Simulation summary

Crystal & Symmetry & Method & Result \\
\hline
Sc3ZrCu4 & P4/mmm & r2SCAN & 11 component of the elastic stiffness tensor in Voigt notation 146 GPa; 12 component of the elastic stiffness tensor in Voigt notation 80.7 GPa; 13 component of the elastic stiffness tensor in Voigt notation 78.7 GPa; 33 component of the elastic stiffness tensor in Voigt notation 149 GPa; 44 component of the elastic stiffness tensor in Voigt notation 46.5 GPa; 66 component of the elastic stiffness tensor in Voigt notation 48.6 GPa \\
monoclinic NaBS$_{2}$O$_{8}$ & P2/c & r2SCAN & 11 component of the elastic stiffness tensor in Voigt notation 34.3 GPa; 12 component of the elastic stiffness tensor in Voigt notation 22.8 GPa; 13 component of the elastic stiffness tensor in Voigt notation 27.5 GPa; 22 component of the elastic stiffness tensor in Voigt notation 50.1 GPa; 23 component of the elastic stiffness tensor in Voigt notation 13.1 GPa; 33 component of the elastic stiffness tensor in Voigt notation 111 GPa \\
Sc2Nb2C3 & C2/m & r2SCAN & 11 component of the elastic stiffness tensor in Voigt notation 280 GPa; 12 component of the elastic stiffness tensor in Voigt notation 79.2 GPa; 13 component of the elastic stiffness tensor in Voigt notation 109 GPa; 22 component of the elastic stiffness tensor in Voigt notation 367 GPa; 23 component of the elastic stiffness tensor in Voigt notation 78.7 GPa; 33 component of the elastic stiffness tensor in Voigt notation 361 GPa \\
monoclinic Cs$_{2}$SiSe$_{3}$ & C2/m & r2SCAN+rVV10 & 11 component of the elastic stiffness tensor in Voigt notation 29.1 GPa; 12 component of the elastic stiffness tensor in Voigt notation 4.6 GPa; 13 component of the elastic stiffness tensor in Voigt notation 12.0 GPa; 22 component of the elastic stiffness tensor in Voigt notation 38.6 GPa; 23 component of the elastic stiffness tensor in Voigt notation 7.4 GPa; 33 component of the elastic stiffness tensor in Voigt notation 37.5 GPa \\